At the DFT-PBE level, Ga2NP (P3m1) (+1.5% uniaxial strain along [11-20]) (remark: doubtful) shows a unit-cell parameter c of 17.59 angstrom.
At the DFT (r2SCAN) level, Sr2FeTaO6 (P4/mmm) (+0.8% uniaxial strain along [100]) shows a unit-cell parameter c of 8.081 angstrom, a density ρ of 6.609 g/cm³, a mean nearest-neighbour distance of 2.109 angstrom, a minimum first-shell distance around O of 1.954 angstrom, a longest O bond length in the first coordination shell of 2.086 angstrom and a mean strain normal to the load axis of -0.193 %.